DFT results

With rev-vdW-DF2, we obtain for H in place of one W atom 5.1 Å below the Si-terminated tetragonal WSi2(112) surface (H sits at the side of the vacancy, whose formation is included) a vertical position of H above the clean surface's outermost atoms of -5.75 Å, a H off-centering distance of 1.22 Å, a shortest H–Si distance of 1.55 Å, a q_Bader(H) of -0.60 e and a greatest distance moved by a host atom of 0.22 Å.

Calculations on Al,W-codoped polar orthorhombic HfO₂ (Pca2₁) with 12.5% Al and 6.25% W on the cation sites (σ = 0, Hf₂₆Al₄W₂O₆₄ SQS (one configuration), homogeneous P reversal through Pbcm, O anions traversing the metal planes) with r²SCAN+rVV10 yield a mean anion–cation relative displacement of 0.814 Å and a mean effective charge of an anion over its switching displacement of -2.05 e.